Calculated properties

| Formula | Space group | Case | Theory | Result | experiment |
|---|---|---|---|---|---|
| yttrium indium gallium oxide Y₂InGa₃O₉ | P6₃cm | (112̄0) face | r²SCAN | ionization energy 6.2 eV | - |
| CoO(OH) | Pnma | - | r2SCAN+rVV10 | bulk modulus 147 GPa | - |
| indium tin oxide In₃SnO₆ | Ibca | (111) face | r²SCAN | surface energy 0.7 J/m2 | - |
| α-Al₂O₃ | - | (112̄3) face | r²SCAN | surface energy 2.2 J/m2 | Al2O3 (R-3c): mean surface energy = 1 J/m² (from equilibrium with liquid nickel, sessile drop) |